According to r2SCAN, Cs2Cu3F12La (#166) has a states at the Fermi level per eV per atom of its element (La 5d) of 0.00, a states at the Fermi level per eV per atom of its element (La 4f) of 0.00, a states at the Fermi level per eV per atom of its element (Cu 3d) of 0.16 and a states at the Fermi level per eV per atom of its element (F 2p) of 0.014.